With SevenNet-l3i5 (machine-learned potential), we obtain for Ba2PbGeO6 (P4/mmm) an energy of formation of -1.88 eV per atom.
With DFT-r2SCAN, we obtain for Mg2Hg2Zn3S7 (Cm, monoclinic) a volume of 22.1 Å³ per atom.